[r2SCAN+U] Zn2Ta2VO8 in C2/c: calculated least direct gap = 1.55 eV, calculated band gap with spin-orbit coupling = 1.49 eV